Calculated properties

cubic KZnF3 was studied in revPBE+D3, where its formation energy equals -2.51 eV/atom. FePS3 (C2/m) was studied in revPBE (remark: the highest of several in any direction), where its LO phonon at Γ equals 561 cm⁻¹. austenitic Ni2MnGa was studied in vdW-DF2, where its volume equals 13.2 Å³/atom. 3R-AgGaO2 was studied in optB86b-vdW, where its isotropic shear modulus equals 46.3 GPa, its isotropic Young's modulus equals 126 GPa, its isotropic Poisson's ratio equals 0.358, its elastic constant C11 equals 237 GPa, its elastic constant C12 equals 85.4 GPa and its elastic constant C13 equals 75.7 GPa.